## CuNiSn8 in C222
PET-OMat-S (machine-learned potential) results
incompressibility: 43 GPa

## MgScIn6 in P4/mmm
r²SCAN results
formation energy per atom: -0.21 eV atom⁻¹